Simulation summary

formula  space group  system  functional  remark  result
SrCu2AsSb(100) surface  P4/nmm  8.8 Å film  HSEsol  doubtful  density of states within about 0.2 eV of the Fermi level 0.385 states/eV per atom
Ta2CN(11-20) surface  P-6m2  7.4 Å film  BEEF-vdW  -  density of states within about 0.2 eV of the Fermi level 0.562 states/eV per atom
ScRuNiSi2  I-4m2  -  optPBE-vdW  -  density of states within about 0.2 eV of the Fermi level 0.489 states/eV per atom
CoSi (cobalt monosilicide)  P21/c  (001) surface, 9.0 Å film  WC  -  density of states within about 0.2 eV of the Fermi level 0.483 states/eV per atom
MgCu5  R32  -  DFT (PBEsol)  -  density of states within about 0.2 eV of the Fermi level 0.301 states/eV per atom
MgRhCuSn  F-43m  (110) surface, 8.9 Å film  BEEF-vdW  -  density of states within about 0.2 eV of the Fermi level 0.432 states/eV per atom
Ti3Ru(110) surface  Fm-3m  4.4 Å film  DFT (PBEsol)  -  density of states within about 0.2 eV of the Fermi level 1.563 states/eV per atom; spin polarisation near the Fermi level 15.07 %; largest spin moment on one atom 0.733 μB
BaSr2Zn(110) surface  P4mm  5.7 Å film  r2SCAN+SOC  -  density of states within about 0.2 eV of the Fermi level 1.093 states/eV per atom
VNi(110) surface  P4/nmm  10.4 Å film  MVS  -  density of states within about 0.2 eV of the Fermi level 0.964 states/eV per atom
WRh2Co(100) surface  Ama2  8.5 Å film  DFT (r2SCAN)  -  density of states within about 0.2 eV of the Fermi level 0.616 states/eV per atom; spin polarisation near the Fermi level -28.59 %; largest spin moment on one atom 1.543 μB
Pd4Au5  -  slab cut parallel to the (001) plane, about 12 Å thick ({100} on the underlying cubic axes), with Cu for the outermost Au  DFT (PBEsol)  -  density of states within about 0.2 eV of the Fermi level 0.694 states/eV per atom
Ta2Mo3(0001) surface  R-3m  4.6 Å film  hybrid DFT (HSE06)  -  density of states within about 0.2 eV of the Fermi level 0.780 states/eV per atom
CoPt5  Cmmm  -  HSE03  -  density of states within about 0.2 eV of the Fermi level 0.573 states/eV per atom; spin polarisation near the Fermi level 4.62 %; largest spin moment on one atom 2.524 μB
Zr4PtZn(100) surface  C2/m  10.9 Å film  DFT (r2SCAN)  -  density of states within about 0.2 eV of the Fermi level 1.090 states/eV per atom
LaRhGe  I41md  -  DFT (PBEsol)  -  density of states within about 0.2 eV of the Fermi level 0.625 states/eV per atom
CaLaPd4Ge2(11-20) surface  P-6m2  4.3 Å film  hybrid DFT (HSE06)  -  density of states within about 0.2 eV of the Fermi level 0.396 states/eV per atom